MgBeB₄C₄ [Cm] by r²SCANh => magnetic moment 0.00 μB/atom
Fe₃Rh₄In [P4/mmm] by r2SCAN => magnetic moment 0.00 μB/atom
NaFe2CrOF8 [Pnma] by r²SCAN+U => magnetic moment 0.00 μB/atom
Tc₅RuSb [P4/mmm] by r2SCAN (remark: the magnetic order is undecided) => magnetic moment 0.30 μB/atom
Y₃Si [Cmcm] by r2SCAN => magnetic moment 0.00 μB/atom
Mg₄In₁₄Sb₁₇ [I4̄m2] by r²SCAN+rVV10 => magnetic moment 0.00 μB/atom
Mn₄IrSi₃N₈ [P4̄] by r2SCAN => magnetic moment 0.06 μB/atom
Gd3CuO6 [P-1] by r²SCAN+U => magnetic moment 0.00 μB/atom